Calculated properties

| crystal | symmetry | case | experiment | method | remark | result |
|---|---|---|---|---|---|---|
| Cu4Hg2Si2S4TeSe3 | P1, #1 | - | - | PET-OMat-S (machine-learned potential) | - | Voigt–Reuss–Hill shear modulus 24.60 GPa; modulus of elasticity (Hill average) 65.11 GPa; Γ-point frequency of the computational cell's topmost phonon branch 475.1 cm-1; mixing enthalpy with respect to C2 Cu2HgSiS2Se2 and C2 Cu2HgSiS2Te2 4.979 meV per atom; Poisson's ratio νH in the Hill approximation 0.324; longitudinal acoustic velocity (polycrystalline average) 4.071 km/s |
| Ti2Ir9Ni | P4/mmm | neutral Ni vacancy, 48-atom cell | - | TM | - | electronic density of states near the Fermi level (within about 0.4 eV) 0.928 states/eV per atom |
| hexagonal WO3 | P6/mmm | Si substituting for O (site 1 of 2), 3.7% Si | - | DFT-PBEsol | - | unit-cell parameter a 7.431 angstrom; lattice parameter c 3.876 angstrom; average of the 2 shortest interatomic distances from the doping site 1.648 angstrom; change in cell volume per atom 2.335 % |
| Mo2RuNi | P4/mmm, #123 | substitutional Cu impurity at the Ni site, 1 in 8 | - | DFT-r2SCAN | - | electronic density of states near the Fermi level (within about 0.4 eV) 0.639 states/eV per atom |
| Ca2NiAgC | P4/mmm, #123 | neutral antisite C on the Ni sublattice, 30-atom cell, from the pure elements | - | PET-OMat-S (machine-learned potential) | - | defect formation energy 0.61 eV |
| Sc3AgIn2 | P4/mmm | (110) surface, 9.5 Å film | - | r2SCAN+SOC | doubtful | electronic density of states near the Fermi level (within about 0.2 eV) 0.877 states/eV per atom |
| KNaTeBr6 | P312, #149 | - | - | DFT-HSE06 | doubtful | direction-averaged hole mass mh (harmonic mean) 3.188 mₑ |
| V4WRu | - | (110) film, about 8 Å thick, with Os for the outermost Ru | - | HSE12 | - | electronic density of states near the Fermi level (within about 0.2 eV) 0.517 states/eV per atom |
| HfTiAsP | P-3m1, #164 | substitutional Pb impurity at the As site, 1 in 8 | - | mBEEF | - | electronic density of states near the Fermi level (within about 0.4 eV) 0.380 states/eV per atom |
| Co4B3 | C2/c, #15 | - | - | DFT-PBEsol | - | electronic density of states near the Fermi level (within about 0.4 eV) 0.993 states/eV per atom; spin polarization ratio near the Fermi energy -18.68 %; largest on-site spin moment 0.259 Bohr magnetons |
| UCuPO | P4/nmm, #129 | substitutional Ni impurity at the Cu site, 1 in 8 | - | DFT-r2SCAN | - | electronic density of states near the Fermi level (within about 0.4 eV) 0.502 states/eV per atom; spin polarization ratio near the Fermi energy 86.75 %; net magnetic moment of the simulation cell (spin only) 15.2 Bohr magnetons; largest on-site spin moment 2.000 Bohr magnetons |
| InGaP2 | P4/mmm, #123 | - | InGaP2 (phase not stated): band gap 1.8 eV | MN12-SX | - | theoretical band gap 0.00 eV |
| TaFe2Pt | I-4m2 | (100) surface, 3.7 Å film | - | HSEsol | doubtful: it includes the strain energy of another functional's geometry | surface energy σ 2.75 J m⁻² |
| Zn2PAt (110) surface | I-42d, #122 | 4.2 Å film | - | HSE12 | - | valence band maximum below the vacuum level 6.35 eV |
| CaLa4Te5 (110) surface | I4/mmm, #139 | 12.7 Å film | - | DFT-HSE06 | - | theoretical band gap 0.00 eV |
| Au4Cu2Zn3 | - | (001) film, about 12 Å thick (on the ordered crystal's own axes) | - | BEEF-vdW | - | WF 4.76 eV |